First-principles data

r2SCAN+rVV10 predicts that a free-standing (001) film of 6 cation layers cut from polar orthorhombic (Pca21) HfO2 (polar axis c, 1×2 cell, with 2 × (OH⁻ added on the positive face and H⁺ added on the negative face), doped with 1 Ce for Hf per 52 Å² cell, dopants in the outermost cation layer at the polarization's negative face) (remark: not checked against measurements) has an average ECN of Ce of 5.6, an average Ce–ligand distance in the first coordination shell of 2.268 Å, an average Bader effective charge of Ce of 2.37 e and a mean Δ(bond vector) far from dopants of 0.01 Å.